{"compound": "Ti4SiBi2", "system": "film with its surfaces parallel to the (101) planes, thickness ≈ 9 Å, indices referred to the ordered cell", "method": "HSE06 hybrid DFT", "electronic density of states near the Fermi level (within about 0.2 eV) [states/eV per atom]": 0.629}
{"compound": "Sb2SeTe2", "space_group": "P-1", "system": "neutral Sb vacancy (next to 1 Se and 5 Te), 30-atom cell, from the pure elements", "method": "rVV10", "E_f [eV]": 1.61}
{"compound": "Pd2Au2Ag3(100) slab", "space_group": "C2/m", "system": "8.8 Å thick", "method": "r2SCAN+SOC", "remark": "doubtful: it includes the strain energy of another functional's geometry", "surface energy per unit area [J/m2]": 1.44}
{"compound": "La3SnSb2", "space_group": "Immm", "method": "PET-MAD-S 1.6 (machine-learned potential)", "cell volume per atom [A^3/atom]": 35.3}
{"compound": "BaFeS2O8", "space_group": "P-3", "system": "neutral Cu interstitial, cell size N_atoms = 36", "method": "HSE06 hybrid DFT", "calculated energy separation between the highest filled and lowest empty states [eV]": 0.140, "total magnetic moment per cell [μ_B]": 11, "largest local spin magnetic moment μ_spin [μ_B]": 3.365}
{"compound": "Zr2Ti3Ge4(010) slab", "space_group": "P2_1/c", "system": "13.8 Å thick", "method": "HSEsol", "E_vac − E_F [eV]": 3.33}
{"compound": "Cu4NiSi2S7", "space_group": "P1", "method": "PBEsol+DMFT", "largest local d moment surviving at long times in the paramagnet [μ_B]": 0.681, "maximum instantaneous local moment of a d shell [μ_B]": 1.062}
{"compound": "Hf2Nb2CN2", "space_group": "Imm2", "system": "(010) surface, 11.2 Å film", "method": "r2SCAN+SOC", "remark": "doubtful: it includes the strain energy of another functional's geometry", "surface energy per unit area [J/m2]": 1.71}
{"compound": "BaAg2Sn2", "space_group": "I4/mmm", "system": "(100) surface, 7.2 Å film", "method": "r2SCAN+SOC", "electronic density of states near the Fermi level (within about 0.2 eV) [states/eV per atom]": 0.572}
{"compound": "FeSi", "space_group": "Pm-3m", "system": "(110) surface, 17.4 Å film", "method": "WC", "remark": "doubtful: it includes the strain energy of another functional's geometry", "surface energy per unit area [J/m2]": 1.96}
{"compound": "Zr4IrGa(100) slab", "space_group": "I422", "system": "9.9 Å thick", "method": "DFT (PBEsol)", "E_vac − E_F [eV]": 3.43}
{"compound": "Hf2CoAu", "space_group": "P21/m", "system": "(001) surface, 12.2 Å film", "method": "DFT (PBEsol)", "E_vac − E_F [eV]": 3.27}
{"compound": "Cs2CaI4", "space_group": "I4/mmm", "system": "Se atom occupying an I lattice site (2-fold site), on 1 of 20 sublattice sites", "method": "r2SCAN+D3(BJ)-ATM", "remark": "doubtful: the cell's symmetry or starting geometry may have kept it from a lower structure", "substitutional energy [eV]": 2.69}
{"compound": "Ba3W2O9", "space_group": "R-3c", "system": "Sc atom occupying a Ba lattice site, on 1 of 6 sublattice sites", "method": "r2SCAN+D3(BJ)-ATM", "total magnetic moment per cell [μ_B]": 1, "largest local spin magnetic moment μ_spin [μ_B]": 0.191}
{"compound": "RhCu5", "space_group": "R32", "system": "(10-10) surface, 6.4 Å film", "method": "r2SCAN+SOC", "electronic density of states near the Fermi level (within about 0.2 eV) [states/eV per atom]": 0.553}
{"compound": "YFe2O6", "space_group": "P-31m", "method": "DFT (PBEsol)", "magnetic moment per atom [μB per atom]": 0.56}
{"compound": "FeSi-type PtAl", "system": "Sb atom occupying a Pt lattice site, on 1 of 16 sublattice sites", "method": "HISS", "electronic density of states near the Fermi level (within about 0.4 eV) [states/eV per atom]": 0.186}
{"compound": "β-WB", "space_group": "Cmcm", "system": "Al substituting for B, 1 in 14", "method": "DFT (PBEsol)", "electronic density of states near the Fermi level (within about 0.4 eV) [states/eV per atom]": 0.381}
{"compound": "dicobalt boride", "space_group": "I4/mcm", "method": "MS-PBEl", "remark": "doubtful: it includes the strain energy of another functional's geometry", "formation energy [eV/atom]": -0.24}
{"compound": "Fe5Sb4", "space_group": "I4/m", "method": "DFT (PBEsol)", "remark": "without LO-TO splitting", "highest-frequency Γ mode without LO–TO splitting [cm-1]": 273}
{"compound": "InGaSTe", "space_group": "R3m", "system": "sheet, 2 layers", "method": "r2SCAN+D3(BJ)", "average electron effective mass [m₀]": 0.19}
{"compound": "UBiTe", "space_group": "P4/nmm", "system": "neutral antisite Bi on the U sublattice, supercell size: 24 atoms, reference: pure elements", "method": "MACE-MPA-0 (machine-learned potential)", "E_f [eV]": 1.51}
{"compound": "HfPd3Ga2", "space_group": "P-3m1", "system": "Cd substituting for Pd (next to 7 Ga, 1 Hf and 6 Pd), 1 in 18", "method": "r2SCAN meta-GGA", "cell parameter a [angstrom]": 4.437, "cell length c [angstrom]": 11.25, "average distance from the dopant site to its 14 nearest neighbors [angstrom]": 2.928, "relative change in mean atomic volume [%]": 1.657}
{"compound": "Ga3Al3NAs5", "space_group": "Pm", "system": "neutral As monovacancy (site 4 of 5), cell size N_atoms = 24", "method": "r2SCAN+SOC", "electronic density of states near the Fermi level (within about 0.4 eV) [states/eV per atom]": 0.102}